Relaxed structures from a DFT study of these cases:
- interstitial O in Re (P63/mmc)
- a neutral Re vacancy in Re (P63/mmc)
- O trapped at a vacancy in Re (P63/mmc)
- O migration by the interstitial mechanism in Re (P63/mmc)

They can include metastable forms, forms that only their symmetry keeps from distorting, and reference structures, such as a clean host or a free molecule. Many lattices were held, and may come from another functional. Learned potentials proposed many of the starting structures, and made any amorphous part.

A supercell (1 O and 96 Re atoms), relaxed in r2SCAN:
97
Lattice="11.0599 0 0 -5.53 9.5782 0 0 0 13.4224" pbc="T T T"
O 1.382 0.799 0.401
Re 5.547 1.596 1.116
Re 8.278 1.596 1.113
Re -1.39 4.006 1.113
Re 1.383 4.022 1.102
Re 4.155 4.008 1.112
Re 6.912 3.991 1.132
Re -2.756 6.371 1.116
Re 0.002 6.385 1.127
Re 2.765 6.385 1.129
Re 5.519 6.371 1.112
Re -1.356 8.765 1.101
Re 1.384 8.779 1.127
Re 4.121 8.764 1.103
Re -0.124 1.668 1.289
Re 2.89 1.668 1.293
Re -4.147 8.637 1.292
Re 1.379 0.8 3.421
Re 4.166 0.776 3.377
Re 6.91 0.804 3.354
Re 9.655 0.777 3.374
Re 0.007 3.223 3.374
Re 2.755 3.222 3.374
Re 5.53 3.195 3.354
Re 8.288 3.197 3.355
Re -1.388 5.587 3.354
Re 1.381 5.601 3.356
Re 4.15 5.586 3.359
Re 6.91 5.586 3.354
Re -2.736 7.977 3.377
Re 0.009 7.977 3.352
Re 2.752 7.976 3.356
Re 5.499 7.976 3.374
Re -0.01 1.603 5.604
Re 2.775 1.604 5.601
Re 5.537 1.602 5.602
Re 8.287 1.602 5.601
Re -1.391 3.996 5.601
Re 1.381 3.999 5.611
Re 4.158 3.994 5.602
Re 6.914 3.99 5.58
Re -2.767 6.377 5.602
Re -0.001 6.385 5.6
Re 2.767 6.385 5.6
Re 5.533 6.375 5.602
Re -4.149 8.768 5.601
Re -1.376 8.776 5.614
Re 1.383 8.781 5.6
Re 4.14 8.777 5.611
Re 1.383 0.798 7.789
Re 4.162 0.79 7.801
Re 6.913 0.802 7.831
Re 9.665 0.788 7.799
Re 0.002 3.209 7.799
Re 2.763 3.211 7.801
Re 5.531 3.192 7.824
Re 8.294 3.193 7.825
Re -1.386 5.585 7.831
Re 1.382 5.596 7.831
Re 4.149 5.586 7.832
Re 6.914 5.588 7.824
Re -2.751 7.974 7.8
Re 0.007 7.978 7.833
Re 2.757 7.978 7.831
Re 5.513 7.975 7.801
Re -0.035 1.617 9.983
Re 2.803 1.615 9.984
Re -4.145 8.738 9.984
Re 5.544 1.594 10.075
Re 8.285 1.593 10.078
Re -1.385 4.001 10.078
Re 1.387 3.992 10.076
Re 4.155 3.999 10.073
Re 6.915 3.989 10.064
Re -2.756 6.375 10.075
Re 0.004 6.384 10.066
Re 2.768 6.384 10.062
Re 5.527 6.375 10.073
Re -1.377 8.777 10.08
Re 1.386 8.777 10.066
Re 4.149 8.776 10.076
Re 1.383 0.798 11.889
Re 4.155 0.81 12.289
Re 6.914 0.786 12.297
Re 9.672 0.806 12.288
Re -0.009 3.193 12.289
Re 2.781 3.195 12.291
Re 5.541 3.197 12.302
Re 8.287 3.198 12.3
Re -1.371 5.593 12.297
Re 1.383 5.589 12.294
Re 4.138 5.593 12.294
Re 6.914 5.576 12.302
Re -2.771 7.969 12.289
Re 0.002 7.981 12.296
Re 2.764 7.981 12.294
Re 5.536 7.967 12.291

A supercell (1 O and 95 Re atoms), relaxed in r2SCAN:
96
Lattice="11.0599 0 0 -5.53 9.5782 0 0 0 13.4224" pbc="T T T"
O -0.003 1.595 0.014
Re 2.79 1.563 1.144
Re 5.531 1.597 1.118
Re 8.27 1.562 1.144
Re -1.366 4.03 1.143
Re 1.365 4.033 1.144
Re 4.161 3.998 1.119
Re 6.897 3.999 1.117
Re -2.766 6.384 1.118
Re 0.001 6.401 1.115
Re 2.769 6.383 1.12
Re 5.53 6.369 1.119
Re -4.105 8.774 1.144
Re -1.373 8.774 1.113
Re 1.369 8.771 1.114
Re 4.103 8.774 1.145
Re 1.344 0.82 3.317
Re 9.707 0.815 3.318
Re 0 3.158 3.316
Re 2.767 3.193 3.347
Re 5.53 7.979 3.347
Re 4.155 0.796 3.363
Re 6.903 0.797 3.364
Re 5.529 3.195 3.36
Re 8.291 3.195 3.351
Re -1.387 5.596 3.364
Re 1.382 5.597 3.364
Re 4.146 5.587 3.362
Re 6.909 5.587 3.36
Re -2.76 7.975 3.364
Re -0.002 7.983 3.36
Re 2.756 7.977 3.364
Re 2.753 1.593 5.551
Re 5.528 1.592 5.593
Re 8.305 1.592 5.552
Re -1.375 3.983 5.552
Re 1.377 3.984 5.552
Re 4.147 3.989 5.603
Re 6.914 3.989 5.601
Re -2.763 6.388 5.593
Re -0.001 6.387 5.604
Re 2.762 6.386 5.592
Re 5.53 6.386 5.603
Re -4.151 8.791 5.551
Re -1.379 8.777 5.6
Re 1.381 8.779 5.604
Re 4.15 8.787 5.552
Re -0.001 1.596 5.698
Re 1.394 0.791 7.84
Re 4.143 0.804 7.823
Re 6.914 0.803 7.822
Re 9.666 0.79 7.841
Re 0.001 3.206 7.84
Re 2.763 3.193 7.816
Re 5.53 3.194 7.841
Re 8.296 3.192 7.818
Re -1.387 5.583 7.822
Re 1.385 5.586 7.823
Re 4.147 5.587 7.841
Re 6.91 5.586 7.841
Re -2.773 7.982 7.823
Re -0.005 7.984 7.844
Re 2.767 7.979 7.823
Re 5.528 7.982 7.815
Re 0 1.596 9.988
Re 2.77 1.61 10.084
Re 5.53 1.59 10.059
Re 8.291 1.61 10.081
Re -1.397 3.987 10.082
Re 1.397 3.987 10.084
Re 4.147 3.991 10.063
Re 6.912 3.99 10.068
Re -2.76 6.387 10.058
Re -0.001 6.381 10.057
Re 2.757 6.389 10.061
Re 5.529 6.385 10.063
Re -4.158 8.768 10.084
Re -1.379 8.777 10.058
Re 1.385 8.782 10.058
Re 4.157 8.768 10.083
Re 1.424 0.773 12.275
Re 4.152 0.796 12.299
Re 6.909 0.797 12.298
Re 9.635 0.771 12.273
Re 0.002 3.242 12.274
Re 5.528 3.189 12.309
Re -1.384 5.59 12.298
Re 1.383 5.591 12.299
Re 4.144 5.588 12.304
Re 6.914 5.59 12.309
Re -2.761 7.978 12.298
Re -0.002 7.982 12.293
Re 2.761 7.978 12.298
Re 2.763 3.192 12.359
Re 8.298 3.19 12.356
Re 5.529 7.982 12.359
